Simulation summary

1. As2 Ca1 O6 (C2/m, #12): DFT (LDA) (remark: without LO-TO splitting) highest Γ-point phonon frequency 938 cm-1
2. α-Ta2C (P-3m1), +2.4% shear strain between [11-20] and [1-100]: DFT-HSE06 (remark: without LO-TO splitting) highest Γ-point phonon frequency 697 cm-1
3. Ac1 O6 Sc1 Te1 (P312, #149), +1% uniaxial strain along [0001]: LMBJ theoretical band gap 5.2 eV
4. Cd1 Mg5 S5 Se1 (P3m1, #156): DFT-r2SCAN density ρ 2.761 g/cm³, average nearest-neighbor distance ⟨d_NN⟩ 2.467 Å, lattice parameter a 4.066 Å, unit cell dimension c 19.87 Å, ⟨d⟩ from the Mg site to its 4 NNs 2.481 Å
5. RbZnP (P63/mmc): DFT-PBEsol (remark: without LO-TO splitting) highest Γ-point phonon frequency 320 cm-1
6. CaNiCuSi2 (I-4m2): HSE12s V/N 16 Å³/atom
7. C4 Ge1 Si3 Sn2 (P3m1, #156), -0.5% uniaxial strain along [11-20]: DFT-HSE06 theoretical band gap 0.0 eV
8. Mo3 S8 W1 (P-6m2, #187), +3.38% shear strain between [1-100] and [0001]: HSE06+D3(BJ) theoretical E_g^dir 2.110 eV, strain energy E_s 1.666 meV per atom, shearing stress 0.899 GPa